DFT results

cyclo[CH(O)CH₂CH₂CHCHCH]* → chd* + O* on Ru(10-15), chd: 1,3-cyclohexadiene / optB88-vdW//rev-vdW-DF2 (remark: the same calculation in rev-vdW-DF2 missed its lab check) / activation energy (Ea) relative to the adsorbed reactant state 0.35 eV
the reaction CH3CHC* → CH2CHC* + H* on Mo(110) / RPBE//rev-vdW-DF2 / activation energy (Ea) relative to the adsorbed reactant state 0.49 eV